DFT results

Sb<sub>2</sub>S<sub>2</sub>BrI, Se replacing I (Se<sub>I</sub>) in a sheet, doped with 25% selenium by PBE → net spin moment of the cell 0.999 μB, largest spin moment on one atom 0.288 μB
WMoS2Se2 (space group P3m1), neutral W vacancy, 24-atom cell by LDA → net spin moment of the cell 0.007 μB, largest spin moment on one atom 0.001 μB
W3MoSSe7 (space group P3m1), Sb substituting for Se (site 7 of 7), 1 in 28 by r2SCAN (remark: doubtful: the moment doesn't fit the electron count, so bands are partly filled on this k-mesh) → net spin moment of the cell 0.861 μB, largest spin moment on one atom 0.117 μB
KAgGeF<sub>6</sub> (space group F-43m), In replacing Ge (In<sub>Ge</sub>), substituted fraction x = 1/4 by PBE → net spin moment of the cell 1 μB, largest spin moment on one atom 0.225 μB
InGaAlP<sub>3</sub> (space group P3m1), Si replacing P (Si<sub>P</sub>) (next to 1 Ga and 3 In), substituted fraction x = 1/12 by PBE (remark: doubtful: the moment doesn't fit the electron count, so bands are partly filled on this k-mesh) → net spin moment of the cell 0.556 μB, largest spin moment on one atom 0.094 μB
defect chalcopyrite ZnGa<sub>2</sub>S<sub>4</sub>, Cl replacing S (Cl<sub>S</sub>), substituted fraction x = 1/20 by r2SCAN+D3(BJ) → net spin moment of the cell 1 μB, largest spin moment on one atom 0.215 μB
Ga<sub>2</sub>BAs<sub>3</sub> (space group Cm), neutral missing As atom (v<sub>As</sub>) (next to 2 B and 2 Ga), 30-atom host supercell by PBE (remark: doubtful) → net spin moment of the cell 0.493 μB, largest spin moment on one atom 0.048 μB
In2MnFeO6 (space group P-6m2), Cl substituting for O (next to 1 Fe and 3 In), 4.17% Cl by HSEsol (remark: not the ground state) → net spin moment of the cell 34.95 μB, largest spin moment on one atom 3.862 μB
LiZn<sub>3</sub>SbO<sub>6</sub> (space group R-3c), Pt replacing Li (Pt<sub>Li</sub>), substituted fraction x = 1/4 by PBEsol → net spin moment of the cell 1.074 μB, largest spin moment on one atom 0.700 μB
GaAl<sub>2</sub>PAs<sub>2</sub> (space group Cm), neutral missing Al atom (v<sub>Al</sub>) (next to 2 As and 2 P), 36-atom host supercell by LDA (remark: doubtful: the moment doesn't fit the electron count, so bands are partly filled on this k-mesh) → net spin moment of the cell 1.255 μB, largest spin moment on one atom 0.416 μB
Ga<sub>4</sub>Se<sub>3</sub>S (space group P3m1), Pb replacing Ga (Pb<sub>Ga</sub>) (site 3 of 4), doped with 6.25% lead by PBE+D3 (remark: doubtful: the moment doesn't fit the electron count, so bands are partly filled on this k-mesh) → net spin moment of the cell 0.555 μB, largest spin moment on one atom 0.077 μB
rhombohedral GaVC₂ (space group R3m, rhombohedral), W dopant on a vanadium site (W_V), substitution level 1/7 by vdW-DF-cx (remark: doubtful) → net spin moment of the cell 0.001 μB, largest spin moment on one atom 0.000 μB
SnSiO4 (space group P21), Bi substituting for Sn, 1 in 4 by PBEsol → net spin moment of the cell 1 μB, largest spin moment on one atom 0.173 μB
BaSr<sub>2</sub>Ti<sub>3</sub>O<sub>9</sub> (space group P-3m1), neutral missing Ti atom (v<sub>Ti</sub>) (site 1 of 2), 30-atom host supercell by PBE → net spin moment of the cell 4 μB, largest spin moment on one atom 0.679 μB
GaAl<sub>6</sub>As<sub>7</sub> (space group Cm), neutral missing As atom (v<sub>As</sub>) (site 6 of 7), 42-atom host supercell by r2SCAN (remark: doubtful) → net spin moment of the cell 1 μB
In<sub>4</sub>AlP<sub>3</sub>As<sub>2</sub> (space group Cm), neutral antisite In on the As sublattice (In<sub>As</sub>) (site 2 of 2), 30-atom host supercell by PBE (remark: doubtful: the moment doesn't fit the electron count, so bands are partly filled on this k-mesh) → net spin moment of the cell 0.667 μB, largest spin moment on one atom 0.099 μB